DFT results

[ωB97X-D3(BJ)] gaseous RhCp(vtms)(CO), name: carbonyl(cyclopentadienyl)(vinyltrimethylsilane)rhodium: q_Hirshfeld(Rh) = 0.30 e, q_Hirshfeld(Cp) = -0.09 e, Hirshfeld charge on the vinyltrimethylsilane ligand = -0.14 e, charge on the carbonyl ligand from Hirshfeld population analysis = -0.07 e
[ωB97X-D3(BJ)] gaseous RhCp(vtms)⁺, doublet, cation of: (cyclopentadienyl)(vinyltrimethylsilane)rhodium: q_Hirshfeld(Rh) = 0.43 e, q_Hirshfeld(Cp) = 0.27 e, Hirshfeld charge on the vinyltrimethylsilane ligand = 0.30 e, unpaired spin population on rhodium from Hirshfeld analysis = 0.57, Hirshfeld spin population on the Cp ligand = 0.26, Hirshfeld spin population on the vinyltrimethylsilane ligand = 0.17